First-principles data

Q: What does r2SCAN+rVV10 with HSE06 band edges give for cubic Au (100) on top of cubic Cu3TaSe4 (100) (remark: this method failed a lab check: a barrier's change between two metals on one substrate)?
A: The Schottky barrier Φn is 1.17 eV and the Schottky barrier Φp is 1.22 eV.

Q: What does r2SCAN+rVV10 with HSE06 band edges give for tetragonal CdGeAs2 (110) on top of tetragonal CuInSe2 (110)?
A: The hole barrier from CdGeAs2 into CuInSe2 is 0.359 eV and the electron barrier from CuInSe2 into CdGeAs2 is 0.0711 eV.

Q: What does r2SCAN+rVV10 give for cubic CaF2 (111)/monoclinic MgGeO3 (11-1)?
A: The work of separation W_sep is 0.899 J m-2, the minimum atom–atom distance between film and substrate is 1.97 Å and the interface dipole is -0.629 eV.

Task: estimate the r2SCAN result for Lu2Ni5B4 (C2/m, no. 12).
Answer: bulk modulus 174 GPa

Q: What does r2SCAN+rVV10 give for Fm-3m NaCl(110) on Cmce P(010)?
A: The work of separation W_sep is 0.252 J m-2, the minimum atom–atom distance between film and substrate is 3.19 Å and the interface dipole is 0.0978 eV.

Q: What does r2SCAN+rVV10 give for cubic VTc (110)/hexagonal WSe2 (0001) (remark: this method failed a lab check: work of separation)?
A: The work of separation W_sep is 1.28 J m-2.

Task: estimate the r2SCAN result for a-TaYO4 on 4H-SiC (remark: a learned potential made the glass).
Answer: mass density of the insulator 6.55 g/cc and gate dielectric optical permittivity ε_opt 3.91

Q: What does r2SCAN+rVV10 with HSE06 band edges give for cubic Pd (100) on top of cubic HfPdSn (100) (remark: this method failed a lab check: a barrier's change between two metals on one substrate)?
A: The Schottky barrier Φn is 0.345 eV and the Schottky barrier Φp is 0.236 eV.

Q: What does r2SCAN+rVV10 give for tetragonal Sn (100)/hexagonal Ti (10-10), coincidence cell 2?
A: The work of separation W_sep is 3.09 J m-2, the minimum atom–atom distance between film and substrate is 2.70 Å and the ΔΦ (Sn relative to Ti) is 0.0331 eV.

Task: estimate the r2SCAN+rVV10 result for orthorhombic CsO (011)/orthorhombic LaYO3 (110).
Answer: work of separation W_sep 0.452 J m-2, minimum atom–atom distance between film and substrate 2.41 Å and interface dipole -1.09 eV

Q: What does r2SCAN+rVV10 with HSE06 band edges give for trigonal La2O2Se (01-11) on top of tetragonal MgGeAs2 (110)?
A: The hole barrier from La2O2Se into MgGeAs2 is -1.18 eV and the electron barrier from MgGeAs2 into La2O2Se is 0.570 eV.

Task: estimate the a dielectric-dependent hybrid + spin-orbit coupling result for the BaxPb1−xSnO3 (x = 0.5)/SrxPb1−xHfO3 (x = 0.5) heterojunction on KTa0.75Nb0.25O3(001).
Answer: hole barrier from Ba0.5Pb0.5SnO3 into Sr0.5Pb0.5HfO3 -0.529 eV, computed bandgap of Ba0.5Pb0.5SnO3 3.16 eV and computed bandgap of Sr0.5Pb0.5HfO3 3.88 eV

Task: estimate the r2SCAN+rVV10 with HSE06 band edges result for cubic Fe3O4 (100) on top of tetragonal MgGeAs2 (001) (remark: this method failed a lab check: a barrier's change between two metals on one substrate).
Answer: Schottky barrier Φn 0.904 eV and Schottky barrier Φp 0.609 eV

Task: estimate the r2SCAN+rVV10 result for Fm-3m Pd(110) on P4/nmm ThOS(001), fit 2 (remark: this method failed a lab check: work of separation).
Answer: work of separation W_sep 1.88 J m-2

Task: estimate the r2SCAN+rVV10 result for hexagonal InGaO3 (0001)/trigonal ZrSe2 (0001).
Answer: work of separation W_sep 0.239 J m-2, minimum atom–atom distance between film and substrate 3.16 Å and interface dipole 0.184 eV

Q: What does r2SCAN+rVV10 give for P63/mmc Re(0001) on R-3c Al2O3(0001) (remark: this method failed a lab check: work of separation)?
A: The work of separation W_sep is 2.28 J m-2.

Q: What does r2SCAN+rVV10 give for cubic K2SiF6 (111)/cubic Si (111), coincidence cell 3?
A: The minimum atom–atom distance between film and substrate is 3.17 Å.

Task: estimate the r2SCAN+rVV10 result for W (110) [Im-3m]/hexagonal Ti2InN (0001).
Answer: work of separation W_sep 5.43 J m-2, minimum atom–atom distance between film and substrate 2.58 Å and ΔΦ (W relative to Ti2InN) 0.216 eV

Task: estimate the r2SCAN with HSE06 band edges result for Ca5Ge3 on Si(111).
Answer: Schottky barrier Φn 0.709 eV and Schottky barrier Φp 0.410 eV

Task: estimate the r2SCAN+rVV10 result for rhombohedral BaSnF6 (01-12)/cubic AlSb (110).
Answer: work of separation W_sep 0.443 J m-2, minimum atom–atom distance between film and substrate 1.80 Å and interface dipole 0.0973 eV

Q: What does r2SCAN+rVV10 give for orthorhombic BaMgF4 (010)/cubic BaSnO3 (110)?
A: The work of separation W_sep is 0.976 J m-2, the minimum atom–atom distance between film and substrate is 2.56 Å and the interface dipole is 0.133 eV.

Q: What does r2SCAN+rVV10 with HSE06 band edges give for orthorhombic GeSe (100) on top of cubic MgO (100)?
A: The hole barrier from GeSe into MgO is 1.33 eV and the electron barrier from MgO into GeSe is -4.03 eV.

Q: What does HSE06 + spin-orbit coupling give for the GaSb/AlxGa1−xSb (x = 0.25) heterojunction on GaSb(001)?
A: The electron barrier from GaSb into Al0.25Ga0.75Sb is 0.178 eV, the hole barrier from GaSb into Al0.25Ga0.75Sb is 0.112 eV, the computed bandgap of GaSb is 0.589 eV and the computed bandgap of Al0.25Ga0.75Sb is 0.880 eV.

Q: What does r2SCAN with HSE06 band edges give for the a-HfO2–Bi3Ni interface (remark: a learned potential made the glass; doubtful)?
A: The Schottky barrier Φp is 3.43 eV.